Simulation summary

cubic lithium iodide (space group Fm-3m, cubic) by DFT-PBE => NAC-corrected ω_max at Γ 268 cm⁻¹, long-wavelength LO phonon frequency ωLO 268 cm⁻¹